Simulation summary

## tetragonal In4Sb3Se (space group I-42m)
r2SCAN+rVV10 results
G-modulus: 10.0 GPa
elastic modulus: 27.8 GPa
Poisson ratio (ν): 0.39
D_calc: 5.44 g/cm^3
hydrostatic bulk modulus: 41.6 GPa
universal anisotropy: 0.14

## FePtSb4 (space group P2/m), 121Sb Mössbauer spectrum
DFT-r2SCAN results
average Mössbauer isomer shift (IS) referenced to InSb: -0.31 mm/s

## monoclinic NaAlGe2O6 (space group C2/c)
DFT-r2SCAN results
electron DOS effective mass: 0.43 m_0
effective density of states in the conduction band at 300 K: 7e+18 per cm³
gap to the next-higher conduction band: 1.81 eV
hole effective mass: 4.7 m_0
DOS effective mass m*_DOS (holes): 8.7 m_0
N_v at 300 K: 6.4e+20 per cm³

## orthorhombic Y2Ag2Sn3 (space group Cmcm)
DFT-r2SCAN results
formation energy: -0.51 eV per atom

## triclinic MgSnP2O7 (space group P-1)
DFT-r2SCAN results
hydrostatic bulk modulus: 50.8 GPa

## orthorhombic YTiS3 (space group Pnma)
DFT-r2SCAN results
volume: 19.8 Å^3/atom

## BaAg (space group Pm-3m)
DFT-r2SCAN results
σ_abs/V for a small spherical nanoparticle in water at λ = 400–700 nm: 18 μm²/μm³
σ_abs/V for a small spherical nanoparticle in water at λ = 700–1350 nm: 19 μm²/μm³

## orthorhombic Y2In (space group Pnma)
DFT-r2SCAN results
saturation magnetic polarisation J_s: 0.12 T
spin polarization ratio at the Fermi level: 45 %

## rhombohedral MgIn4GeSe8 (space group R3m)
r2SCAN+rVV10 results
D(E_F): 0.077 per eV per atom

## orthorhombic LaAu3Ga3 (space group Pmmn)
DFT-r2SCAN results
CIE L*: 79
a*: 3
yellowness (b*): -1
chroma (C*_ab): 3

## Ca2AuTe (space group Cmcm)
r2SCAN+rVV10 results
hyperbolic spectral bandwidth Δ(ħω): 0.71 eV
average interband contribution to Im(ε) in the 800–2500 nm range: 2.1

## LaMn3Ti4O12 (space group Im-3)
r2SCAN+U results
interband part of Im ε(ω) at a photon energy of 0.5 eV: 6.8
interband part of Im ε(ω) at a photon energy of 0.75 eV: 3.8
interband part of Im ε(ω) at a photon energy of 1 eV: 0.59
interband part of Im ε(ω) at a photon energy of 1.25 eV: 0.19
interband part of Im ε(ω) at a photon energy of 1.5 eV: 0.08
interband part of Im ε(ω) at a photon energy of 2 eV: 1.4

## triclinic C10H22O2Sn (space group P-1)
r2SCAN + SOC results
energy separation of the spin-split valence bands: 0.00 meV
valence-band linear Rashba/Dresselhaus spin-splitting coefficient: 0.00 eV Å
conduction-band spin splitting Δ_c: 0.00 meV
conduction-band spin-splitting coefficient α: 0.00 eV Å

## hexagonal Sc3PtAu2In3 (space group P-62m)
DFT-r2SCAN results
Sc 3d projected DOS at the Fermi level (states/eV per Sc atom): 0.68
Pt 5d projected DOS at the Fermi level (states/eV per Pt atom): 0.11
Au 5d projected DOS at the Fermi level (states/eV per Au atom): 0.052
In 5s projected DOS at the Fermi level (states/eV per In atom): 0.014
In 5p projected DOS at the Fermi level (states/eV per In atom): 0.26

## tetragonal MnNi5As (space group P4/mmm)
DFT-r2SCAN results
D(E_F): 0.67 per eV per atom

## rhombohedral PbCo3(CO3)4 (space group R32)
DFT-HSE06 results
theoretical E_gap: 4.44 eV

## V4SiC3 (space group P63/mmc)
DFT-r2SCAN results
average interband contribution to Im(ε) in the 800–2500 nm range: 41

## rhombohedral Ca2PbZrO6 (space group R3)
r2SCAN shifted to the HSE06 gap results
refractive index for 589 nm light polarised normal to the c axis: 2.12
index of refraction for c-polarized light (589 nm): 2.07

## cubic Ta3Cr3N (space group Fd-3m)
DFT-r2SCAN results
nearest-neighbour Ta–N distance: 2.16 angstrom
closest Cr–Cr contact distance: 2.44 angstrom

## Zr3SnB (space group Cmcm)
DFT-r2SCAN results
average Bader volume per Zr atom: 16.7 Å3
average Bader volume per Sn atom: 31.5 Å3
average Bader volume per B atom: 17.7 Å3

## monoclinic Mn2FeO4 (space group C2/m)
r2SCAN+U results
net magnetization: 0.57 Bohr magnetons per atom
expt.: Mn2FeO4 (spinel): saturation moment per atom 0.221 μB

## orthorhombic ordered LaGe0.5Si1.5 (space group Pmm2)
DFT-r2SCAN results
mean Bader charge on lanthanum atoms: 1.43 e
mean Bader charge on germanium atoms: -0.86 e
mean Bader charge on silicon atoms: -0.67 e

## monoclinic In2Te5 (space group C2/m)
r2SCAN+rVV10 results
bulk-to-shear modulus ratio: 1.60
longitudinal speed of sound: 2.49 km s⁻¹
speed of sound (transverse waves): 1.46 km s⁻¹
Debye sound velocity v_D: 1.62 km s⁻¹
Debye characteristic temperature: 148 K
κ_L,min: 0.28 W/(m K)

## trigonal HgInVI6 (space group P312)
r2SCAN+U+rVV10 results
nearest-neighbour V–I distance: 2.86 angstrom
nearest-neighbour In–I distance: 2.93 angstrom
nearest-neighbour Hg–I distance: 3.21 angstrom

## orthorhombic PbHfF6 (space group Cmme)
DFT-r2SCAN results
E_above_hull: 0.0 meV per atom
cohesive energy: 5.35 eV per atom
D_calc: 7.42 g/cm^3
energy of formation including the spin-orbit interaction: -3.492 eV per atom

## tetragonal Ti3Au2Ga (space group P4/mmm)
DFT-r2SCAN results
interband part of Im ε(ω) at a photon energy of 3 eV: 11
interband part of Im ε(ω) at a photon energy of 5 eV: 11

## monoclinic Ca2Ti6O11N2 (space group Cm)
DFT-r2SCAN results
volume: 12.3 Å^3/atom

## triclinic C16H11F3O (space group P-1)
r2SCAN+rVV10 results
occupation n_2p per F atom: 5.2
occupied F 2p band center relative to the valence band maximum: -6.43 eV

## triclinic RaCoF6 (space group P-1)
r2SCAN+U shifted to the HSE06 gap results
refractive index extrapolated to infinite wavelength: 1.71
clamped-ion dielectric permittivity ε(∞): 2.93
refractive index at a wavelength of 589 nm: 1.75
long-wavelength refractive-index anisotropy: 0.025
Δn(589 nm): 0.027
Abbe number: 25

## triclinic LiSn(PO4)(OH) (space group P-1)
DFT-HSE06 results
theoretical E_gap: 3.93 eV

## orthorhombic GdY2Cu3In3 (space group Amm2)
DFT-r2SCAN results
ħω_p: 3.11 eV
rms electron group velocity at E_F: 4.49 ×10⁵ m/s
ρλ: 25.4 ×10⁻¹⁶ Ω m²
min. plasma freq.: 2.05 eV
plasma frequency along the direction where it is highest: 4.39 eV
product of resistivity and electron mean free path along the most favourable axis: 14.1 ×10⁻¹⁶ Ω m²

## tetragonal Pd4Pt15Ag (space group P4/mmm)
DFT-r2SCAN results
unscreened free-carrier plasma energy ħω_p: 5.97 eV
smallest eigenvalue of the unscreened plasma frequency tensor: 5.47 eV
plasmonic figure of merit −ε′/ε″ at 633 nm: 1.1
solar absorptance α_s (opaque): 20 %
luminous transmittance T_lum for a 10 nm thin film: 19 %
hyperbolic spectral bandwidth Δ(ħω): 0.00 eV